the aqueous cleavage of the Si-N bond of Si(OH)3-NHSiH3 (a cluster model of silicon nitride) by HO2⁻ (keeping its O-O bond) (associative attack at 1 molar etchant, with 3 more water molecules included explicitly) was studied in PBE0-D3(BJ)/SMD//B3LYP-D4 (remark: this method missed its lab check), where its relative Gibbs energy of the pre-reactive complex (25 °C, separated reactants as zero) equals -18.1 kJ/mol, its Gibbs free energy change at 25 °C from the separated reactants to transition state 1 (Si-O bond-forming step) equals 32.7 kJ/mol, its Gibbs free energy of the first intermediate (adduct) relative to the separated reactants at 25 °C equals 12.3 kJ/mol, its G_rel of the 2nd TS (H transfer, 25 °C, reference: reactants at infinite separation) equals 34.4 kJ/mol, its ΔG(separated reactants → adduct Int2) at 25 °C equals 25.4 kJ/mol and its TS3 free energy referenced to the free reactants (H transfer, 25 °C) equals 27.5 kJ/mol. Within ωB97M-V/SMD//B3LYP-D4, Si cluster model SiF3-Si(SiH3)3 undergoing Si-Si oxidation by aqueous peroxyacetic acid (stepwise oxidation mechanism, 3 additional explicit waters, etchant concentration 1 mol/L) (remark: this method missed its lab check) is found to have a relative Gibbs energy of the pre-reactive complex (25 °C, separated reactants as zero) of 22.5 kJ/mol, a Gibbs free energy of the first transition state (Si-O bond formation and H transfer) relative to the separated reactants at 25 °C of 34.5 kJ/mol, a ΔG of the adduct intermediate with respect to the separate reactants at 25 °C of 21.3 kJ/mol, a Gibbs free energy of TS2 (Si–O formation, Si–Si and O–O cleavage, H transfer) relative to the separated reactants at 25 °C of 47.3 kJ/mol and a Gibbs free energy of the product complex relative to the separated reactants at 25 °C of -487.3 kJ/mol. the aqueous cleavage of the Si-O bond of Si(OH)2F-OSi(OH)3 (a cluster model of SiO2) by acetic acid (3 further explicit waters, etchant at 1 mol/L, associative path) was studied in LC-ωPBE-D3(BJ)/SMD//B3LYP-D4 (remark: this method missed its lab check), where its relative Gibbs energy of the pre-reactive complex (25 °C, separated reactants as zero) equals 8.0 kJ/mol, its Gibbs free energy change at 25 °C from the separated reactants to transition state 1 (Si-O bond-forming step) equals 40.0 kJ/mol, its Gibbs free energy of the first intermediate (adduct) relative to the separated reactants at 25 °C equals 35.0 kJ/mol, its G_rel of the 2nd TS (H transfer, 25 °C, reference: reactants at infinite separation) equals 68.6 kJ/mol, its ΔG(separated reactants → adduct Int2) at 25 °C equals 68.8 kJ/mol and its Gibbs energy ΔG of the Si–O bond-breaking transition state TS3 at 25 °C referenced to infinitely separated reactants equals 76.9 kJ/mol. Within LC-ωPBE-D3(BJ)/SMD//B3LYP-D4, the aqueous cleavage of the B-O bond of [B(OH)2F-OSiH3]⁻ (a cluster model of borosilicate glass) by water (helped by H3PO4) (3 further explicit waters, etchant at 1 mol/L, dissociative path) (remark: this method missed its lab check) is found to have a relative Gibbs energy of the pre-reactive complex (25 °C, separated reactants as zero) of 1.9 kJ/mol, a Gibbs energy of the first transition state relative to the separated reactants (B-O breaks, 25 °C) of 32.0 kJ/mol, a free-energy change at 25 °C from the separated reactants to the intermediate with the bond broken and the site left vacant of 1.1 kJ/mol, a ΔG(separated reactants → transition state 2) for forming the B–O bond at 25 °C of 34.1 kJ/mol and a Gibbs free energy of the product complex relative to the separated reactants at 25 °C of 9.4 kJ/mol. the aqueous cleavage of the Al-O bond of Al(OH)2(H2O)-OSi(OH)3 (a cluster model of a silicate of Al) by HF2⁻ with NH4⁺ (with 3 extra waters treated explicitly, 1 mol L⁻¹ preassembled etchant, metal first coordinates the incoming group) was studied in r2SCAN-D4/SMD//B3LYP-D4 (remark: this method missed its lab check; includes the metal's uptake of water; the metal may hold too few waters; forms with a further bridge, which can be much lower, were left out), where its relative Gibbs energy of the pre-reactive complex (25 °C, separated reactants as zero) equals -32.5 kJ/mol, its Gibbs free energy of the first transition state (Al-F bond formation and H transfer) relative to the separated reactants at 25 °C equals -11.5 kJ/mol, its Gibbs free energy of the first intermediate (bond intact, new non-water ligand on the metal) relative to the separated reactants at 25 °C equals -60.6 kJ/mol, its ΔG(separated reactants → transition state 2) for forming the Al–F bond at 25 °C equals -37.0 kJ/mol, its Gibbs free energy of the second intermediate (bond intact, new non-water ligand on the metal) relative to the separated reactants at 25 °C equals -91.0 kJ/mol and its TS3 free energy referenced to the free reactants (H transfer, 25 °C) equals -44.9 kJ/mol. Within ωB97M-V/C-PCM//B3LYP-D4, the aqueous cleavage of the Ge-H bond of Ge(SiH3)(OH)2-H (a cluster model of SiGe) by OH⁻ (3 further explicit waters, etchant at 1 mol/L, associative path) (remark: this method missed its lab check) is found to have a relative Gibbs energy of the pre-reactive complex (25 °C, separated reactants as zero) of 9.5 kJ/mol, a Gibbs free energy of the first transition state (Ge-O bond formation and H transfer) relative to the separated reactants at 25 °C of 20.4 kJ/mol, a Gibbs free energy of the first intermediate (adduct) relative to the separated reactants at 25 °C of 13.0 kJ/mol, a ΔG_TS2 relative to the free reactants (Ge-H breaking, T = 25 °C) of 77.7 kJ/mol, a relative Gibbs energy ΔG of INT2 (bond cleaved, incoming group bound to the central atom, 25 °C, separated reactants as zero) of 70.3 kJ/mol and a TS3 free energy referenced to the free reactants (H transfer, 25 °C) of 75.8 kJ/mol. the Ga-O bond-breaking step in wet etching of Ga2O3 (modeled by the GaF2(H2O)-OGa(OH)2(H2O) cluster) by liquid water (hydrolytic cleavage in neat water with 3 additional explicit waters) was studied in ωB97M-V/SMD//B3LYP-D4 (remark: this method missed its lab check; includes the metal's uptake of water; the metal may hold too few waters; forms with a further bridge, which can be much lower, were left out), where its relative Gibbs energy of the pre-reactive complex (25 °C, separated reactants as zero) equals -29.6 kJ/mol, its activation free energy ΔG‡ for breaking the Ga-O bond at 25 °C (referenced to infinitely separated reactants) equals 11.9 kJ/mol and its Gibbs free energy of the product complex relative to the separated reactants at 25 °C equals -7.6 kJ/mol. Within PBE0-D3(BJ)/SMD//B3LYP-D4, attack by two HF(aq) on the SiN_x model cluster Si(NHSiH3)3-NH2 with rupture of the Si–N bond (3 additional explicit water molecules, 1 M preassociated etchant, associative pathway) (remark: this method missed its lab check) is found to have a relative Gibbs energy of the pre-reactive complex (25 °C, separated reactants as zero) of -15.0 kJ/mol, a Gibbs free energy change at 25 °C from the separated reactants to transition state 1 (Si-F bond-forming step) of 20.4 kJ/mol, a ΔG of the adduct intermediate with respect to the separate reactants at 25 °C of -31.4 kJ/mol, a ΔG_TS2 relative to the free reactants (Si-N breaking, T = 25 °C) of -12.5 kJ/mol and a Gibbs free energy of the product complex relative to the separated reactants at 25 °C of -80.7 kJ/mol. Within ωB97M-V/C-PCM//B3LYP-D4, the aqueous cleavage of the Si-C bond of SiF3-CH3 (a cluster model of a low-k organosilicate) by HF2⁻ (3 further explicit waters, etchant at 1 mol/L, associative path) (remark: this method missed its lab check) is found to have a relative Gibbs energy of the pre-reactive complex (25 °C, separated reactants as zero) of 33.5 kJ/mol, a Gibbs free energy change at 25 °C from the separated reactants to transition state 1 (Si-F bond-forming step) of 34.7 kJ/mol, a Gibbs free energy of the first intermediate (adduct) relative to the separated reactants at 25 °C of 11.4 kJ/mol, a Gibbs free energy of TS2 (Si–F bond formation with H transfer) relative to the separated reactants at 25 °C of 36.6 kJ/mol, a ΔG(separated reactants → adduct Int2) at 25 °C of 40.8 kJ/mol and a Gibbs energy of the third transition state relative to the separated reactants (Si-C breaks and 2 H transfers, 25 °C) of 113.4 kJ/mol. Within PBE0-D3(BJ)/SMD//B3LYP-D4, hydrolytic cleavage of the silicon–nitrogen bond of the SiCN model compound Si(CH3)2(NH2)-NHSiH3 by H3O⁺ in aqueous acid (associative attack at 1 molar etchant, with 3 more water molecules included explicitly) (remark: this method missed its lab check) is found to have a relative Gibbs energy of the pre-reactive complex (25 °C, separated reactants as zero) of -30.3 kJ/mol, a Gibbs free energy of the first transition state (Si-O bond formation and 2 H transfers) relative to the separated reactants at 25 °C of 17.4 kJ/mol, a Gibbs free energy of the first intermediate (adduct) relative to the separated reactants at 25 °C of 8.4 kJ/mol, a G_rel of the 2nd TS (H transfer, 25 °C, reference: reactants at infinite separation) of 9.3 kJ/mol, a ΔG(separated reactants → adduct Int2) at 25 °C of -39.3 kJ/mol and a Gibbs energy ΔG of the Si–N bond-breaking transition state TS3 at 25 °C referenced to infinitely separated reactants of -26.8 kJ/mol. Within r2SCAN-D4/SMD//B3LYP-D4, aqueous Si–O hydrolysis (cluster: Si(OH)3-OSiH3, model for: SiO2, reagent: H2O, assisting species: H3PO4) (associative attack at 1 molar etchant, with 3 more water molecules included explicitly) (remark: this method missed its lab check) is found to have a relative Gibbs energy of the pre-reactive complex (25 °C, separated reactants as zero) of 4.5 kJ/mol, a Gibbs free energy change at 25 °C from the separated reactants to transition state 1 (Si-O bond-forming step) of 59.2 kJ/mol, a Gibbs free energy of the first intermediate (adduct) relative to the separated reactants at 25 °C of 57.2 kJ/mol, a G_rel of the 2nd TS (H transfer, 25 °C, reference: reactants at infinite separation) of 59.7 kJ/mol, a ΔG(separated reactants → adduct Int2) at 25 °C of 61.3 kJ/mol and a Gibbs free energy change for forming the third intermediate (adduct) from the isolated reactants at 25 °C of 73.7 kJ/mol. Within ωB97M-V/SMD//B3LYP-D4, HF attack on a Ge(OH)2F-OSiH3 cluster representing oxidized SiGe with Ge–O bond rupture in aqueous medium (associative attack at 1 molar etchant, with 3 more water molecules included explicitly) (remark: this method missed its lab check) is found to have a relative Gibbs energy of the pre-reactive complex (25 °C, separated reactants as zero) of 21.8 kJ/mol, a Gibbs free energy of the first transition state (Ge-F bond formation and H transfer) relative to the separated reactants at 25 °C of 22.9 kJ/mol, a Gibbs free energy of the first intermediate (adduct) relative to the separated reactants at 25 °C of -1.0 kJ/mol, a Gibbs free energy of TS2 (Ge–O bond formation with H transfer) relative to the separated reactants at 25 °C of 18.8 kJ/mol, a ΔG(separated reactants → adduct Int2) at 25 °C of -1.3 kJ/mol and a Gibbs free energy change for forming the third intermediate (adduct) from the isolated reactants at 25 °C of 26.9 kJ/mol. aqueous-phase oxidation by H2O2 of the Si-H bond in silicon modeled as a Si(SiH3)2F-H cluster (stepwise oxidation mechanism, 3 additional explicit waters, etchant concentration 1 mol/L) was studied in ωB97M-V/SMD//B3LYP-D4 (remark: this method missed its lab check), where its relative Gibbs energy of the pre-reactive complex (25 °C, separated reactants as zero) equals 20.6 kJ/mol, its ΔG of the adduct intermediate with respect to the separate reactants at 25 °C equals 40.2 kJ/mol, its ΔG(isolated reactants → TS2) at 25 °C (H-O forms while Si-H and O-O break in TS2) equals 105.2 kJ/mol and its Gibbs free energy of the product complex relative to the separated reactants at 25 °C equals -417.6 kJ/mol. Within LC-ωPBE-D3(BJ)/SMD//B3LYP-D4, the breaking of the Si-O bond in a cluster model of SiO2, Si(OSiH3)2F-OSiH3, on reaction with H2SO4 in the aqueous phase (3 additional explicit water molecules, 1 M preassociated etchant, associative pathway) (remark: this method missed its lab check) is found to have a relative Gibbs energy of the pre-reactive complex (25 °C, separated reactants as zero) of 32.7 kJ/mol, a Gibbs free energy change at 25 °C from the separated reactants to transition state 1 (Si-O bond-forming step) of 67.5 kJ/mol, a Gibbs free energy of the first intermediate (adduct) relative to the separated reactants at 25 °C of 60.7 kJ/mol, a ΔG(separated reactants → adduct Int2) at 25 °C of 74.5 kJ/mol and a Gibbs free energy of the product complex relative to the separated reactants at 25 °C of 44.1 kJ/mol. the aqueous oxidation of the Si-Si bond of Si(SiH3)2(OH)-SiH3 (a cluster model of silicon) by H2O2 with HCl (3 further explicit waters, etchant at 1 mol/L, its parts already together, multistep oxidation) was studied in ωB97M-V/SMD//B3LYP-D4 (remark: this method missed its lab check), where its relative Gibbs energy of the pre-reactive complex (25 °C, separated reactants as zero) equals 20.1 kJ/mol, its Gibbs free energy of the first transition state (Si-O bond formation and H transfer) relative to the separated reactants at 25 °C equals 102.7 kJ/mol, its ΔG of the adduct intermediate with respect to the separate reactants at 25 °C equals 97.4 kJ/mol, its relative free energy ΔG of transition state 2 (2 H transfers accompanying Si–O formation and rupture of Si–Si and O–O) at 25 °C with the separated reactants taken as zero equals 115.7 kJ/mol and its Gibbs free energy of the product complex relative to the separated reactants at 25 °C equals -511.5 kJ/mol. Within ωB97M-V/SMD//B3LYP-D4, the aqueous cleavage of the Si-N bond of Si(NHSiH3)2F-NHSiH3 (a cluster model of silicon nitride) by H2SO4 (3 further explicit waters, etchant at 1 mol/L, its parts already together, associative path) (remark: this method missed its lab check) is found to have a relative Gibbs energy of the pre-reactive complex (25 °C, separated reactants as zero) of 13.3 kJ/mol, a Gibbs free energy of the first transition state (Si-O bond formation and 2 H transfers) relative to the separated reactants at 25 °C of 21.3 kJ/mol, a ΔG of the adduct intermediate with respect to the separate reactants at 25 °C of 3.1 kJ/mol, a ΔG_TS2 relative to the free reactants (Si-N breaking, T = 25 °C) of 17.7 kJ/mol and a Gibbs free energy of the product complex relative to the separated reactants at 25 °C of -54.4 kJ/mol. the aqueous cleavage of the Si-O bond of Si(OH)-O at a corner of the cube Si8O12, whose other corners bear H (a cluster model of SiO2) by F⁻ (associative attack at 1 molar etchant, with 3 more water molecules included explicitly) was studied in PBE0-D3(BJ)/SMD//B3LYP-D4 (remark: this method missed its lab check), where its relative Gibbs energy of the pre-reactive complex (25 °C, separated reactants as zero) equals 12.2 kJ/mol, its Gibbs free energy change at 25 °C from the separated reactants to transition state 1 (Si-F bond-forming step) equals 119.0 kJ/mol, its ΔG of the adduct intermediate with respect to the separate reactants at 25 °C equals 15.4 kJ/mol, its ΔG_TS2 relative to the free reactants (Si-O breaking, T = 25 °C) equals 66.4 kJ/mol and its Gibbs free energy of the product complex relative to the separated reactants at 25 °C equals 22.2 kJ/mol. the aqueous cleavage of the Si-O bond of Si(CH3)3-OSi(OH)3 (a cluster model of a silylated oxide or low-k film) by H3PO4 with H3O⁺ (microsolvated by 3 additional H2O, c(preassociated etchant) = 1 mol/L, direct path without an adduct) was studied in LC-ωPBE-D3(BJ)/SMD//B3LYP-D4 (remark: this method missed its lab check), where its relative Gibbs energy of the pre-reactive complex (25 °C, separated reactants as zero) equals 18.4 kJ/mol, its activation free energy with respect to the isolated reactants at 25 °C (Si–O scission with new Si–O bond formation and 2 H transfers) equals 96.3 kJ/mol and its Gibbs free energy of the product complex relative to the separated reactants at 25 °C equals 2.8 kJ/mol. Within PBE0-D3(BJ)/SMD//B3LYP-D4, Si-Si scission by HF2⁻(aq) (Si model cluster: SiH2(SiH3)-SiH3) (associative attack at 1 molar etchant, with 3 more water molecules included explicitly) (remark: this method missed its lab check) is found to have a relative Gibbs energy of the pre-reactive complex (25 °C, separated reactants as zero) of 30.8 kJ/mol, a Gibbs free energy of the first transition state (Si-F bond formation and 2 H transfers) relative to the separated reactants at 25 °C of 72.0 kJ/mol, a Gibbs free energy of the first intermediate (adduct) relative to the separated reactants at 25 °C of 66.0 kJ/mol, a relative Gibbs energy ΔG of INT2 (bond cleaved, incoming group bound to the central atom, 25 °C, separated reactants as zero) of 112.5 kJ/mol, a free-energy change for forming the third intermediate (cleaved bond, new group at the reaction centre) from the separated reactants at 25 °C of 108.5 kJ/mol and a G(TS4) − G(separated reactants) at 25 °C (TS4 involving 2 H transfers) of 106.1 kJ/mol. Within r2SCAN-D4/SMD//B3LYP-D4, the reaction of the silicon oxynitride model cluster Si(OSiH3)2(NH2)-OSiH3 with aqueous F⁻ to break the Si–O bond (associative attack at 1 molar etchant, with 3 more water molecules included explicitly) (remark: this method missed its lab check) is found to have a relative Gibbs energy of the pre-reactive complex (25 °C, separated reactants as zero) of 36.5 kJ/mol, a ΔG of the adduct intermediate with respect to the separate reactants at 25 °C of 20.3 kJ/mol, a ΔG_TS2 relative to the free reactants (Si-O breaking, T = 25 °C) of 64.3 kJ/mol and a Gibbs free energy of the product complex relative to the separated reactants at 25 °C of -5.2 kJ/mol. H3O⁺-assisted hydrolytic cleavage of the Ge–O linkage of Ge(OH)2F-OSiH3 (a molecular model of SiGe oxide) in water (associative attack at 1 molar etchant, with 3 more water molecules included explicitly) was studied in LC-ωPBE-D3(BJ)/SMD//B3LYP-D4 (remark: this method missed its lab check; probably too high, as the hydronium must stay beside the bond), where its relative Gibbs energy of the pre-reactive complex (25 °C, separated reactants as zero) equals 32.8 kJ/mol, its Gibbs free energy change at 25 °C from the separated reactants to transition state 1 (Ge-O bond-forming step) equals 50.6 kJ/mol, its Gibbs free energy of the first intermediate (adduct) relative to the separated reactants at 25 °C equals 37.6 kJ/mol, its ΔG(TS2, 2 H transfers) vs. separated reactants at 25 °C equals 50.7 kJ/mol, its ΔG(separated reactants → adduct Int2) at 25 °C equals 51.6 kJ/mol and its Gibbs energy ΔG of the Ge–O bond-breaking transition state TS3 at 25 °C referenced to infinitely separated reactants equals 57.4 kJ/mol. H2SO4-assisted hydrolysis of the Si–N bond in the silicon nitride cluster model Si(NH2)3-NH2 in aqueous solution (3 additional explicit water molecules, 1 M preassociated etchant, associative pathway) was studied in ωB97M-V/SMD//B3LYP-D4 (remark: this method missed its lab check), where its relative Gibbs energy of the pre-reactive complex (25 °C, separated reactants as zero) equals -42.2 kJ/mol, its Gibbs free energy change at 25 °C from the separated reactants to transition state 1 (Si-O bond-forming step) equals -36.2 kJ/mol, its Gibbs free energy of the first intermediate (adduct) relative to the separated reactants at 25 °C equals -71.2 kJ/mol, its ΔG(separated reactants → adduct Int2) at 25 °C equals -100.1 kJ/mol, its Gibbs free energy of TS3 (2 H transfers) relative to the separated reactants at 25 °C equals -90.1 kJ/mol and its Gibbs free energy change for forming the third intermediate (adduct) from the isolated reactants at 25 °C equals -121.5 kJ/mol. the breaking of the germanium–germanium bond in GeH(GeH3)(SiH3)-GeH3 (a molecular model of SiGe) by the HF2⁻ ion in water (3 extra explicit H2O, [etchant] = 1 M, direct route, no adduct) was studied in r2SCAN-D4/SMD//B3LYP-D4 (remark: this method missed its lab check), where its relative Gibbs energy of the pre-reactive complex (25 °C, separated reactants as zero) equals 30.1 kJ/mol, its Gibbs energy of the transition state relative to the separated reactants (Ge-F forms, Ge-Ge breaks and H transfer, 25 °C) equals 149.9 kJ/mol and its Gibbs free energy of the product complex relative to the separated reactants at 25 °C equals 50.4 kJ/mol. Within r2SCAN-D4/SMD//B3LYP-D4, the aqueous cleavage of the B-N bond of B(OH)2-NHBH2 (a cluster model of boron nitride) by HF with H3O⁺ (3 additional explicit water molecules, 1 M preassociated etchant, associative pathway) (remark: this method missed its lab check) is found to have a relative Gibbs energy of the pre-reactive complex (25 °C, separated reactants as zero) of 22.9 kJ/mol, a Gibbs free energy of the first transition state (B-F bond formation and H transfer) relative to the separated reactants at 25 °C of 56.9 kJ/mol, a Gibbs free energy of the first intermediate (adduct) relative to the separated reactants at 25 °C of 32.6 kJ/mol, a ΔG(separated reactants → adduct Int2) at 25 °C of 20.2 kJ/mol, a TS3 free energy referenced to the free reactants (H transfer, 25 °C) of 50.4 kJ/mol and a Gibbs free energy change for forming the third intermediate (adduct) from the isolated reactants at 25 °C of 38.6 kJ/mol.